We ran HISS on Mg₂HfTiO₆ in R3, No. 146 (+0.75% [0001] uniaxial strain) and found that its calculated direct gap Eg,dir is 6.332 eV.

We ran HSE06 on NaAg₂InCl₆ in R3, No. 146 ((0001) biaxial strain, ε = -4.5%) and found that its calculated direct gap Eg,dir is 3.174 eV.